{"formula": "polar orthorhombic (Pca21) HfO2 with La on 12.5% of the cation sites and compensating vacancies on 3.12% of the O sites", "case": "coherent with the (111) plane of the polar phase at +2% biaxial strain, in its own most stable orientation, one SQS supercell (Hf28La4O62)", "xc": "HSE06 on r2SCAN+rVV10 geometries", "remark": "not checked against measurements; the best-oriented polar phase is strongly distorted", "ΔE relative to the m-phase film [meV per formula unit]": -12.5}
{"formula": "t-Hf0.5Zr0.5O2:Ga (P42/nmc) with 12.5% Ga on the cation sublattice and 3.12% charge-compensating V_O on the O sublattice", "case": "coherent with the (111) plane of the polar phase at -2% biaxial strain, in its own most stable orientation, one SQS supercell (Hf14Zr14Ga4O62)", "xc": "HSE06 on r2SCAN+rVV10 geometries", "remark": "the same calculation in r2SCAN+rVV10 missed its lab check; the monoclinic phase is strongly distorted; the tetragonal cell is distorted, and is tetragonal only on average", "ΔE relative to the m-phase film [meV per formula unit]": -9.6}
{"formula": "antipolar orthorhombic Pbca Hf0.5Zr0.5O2 with an aluminum cation fraction of 12.5% and a compensating oxygen-vacancy concentration of 3.12% of O sites", "case": "coherent with the (111) plane of the polar phase at +2% biaxial strain, in its own most stable orientation, one SQS supercell (Hf14Zr14Al4O62)", "xc": "HSE06 on r2SCAN+rVV10 geometries", "remark": "not checked against measurements", "ΔE relative to the m-phase film [meV per formula unit]": 37.9}
{"formula": "antipolar orthorhombic Pbca HfO2 with an aluminum cation fraction of 12.5% and a compensating oxygen-vacancy concentration of 3.12% of O sites", "case": "coherent with the (111) plane of the polar phase at +2% biaxial strain, in its own most stable orientation, one SQS supercell (Hf28Al4O62)", "xc": "HSE06 on r2SCAN+rVV10 geometries", "remark": "not checked against measurements; the monoclinic phase is strongly distorted", "ΔE relative to the m-phase film [meV per formula unit]": 69.6}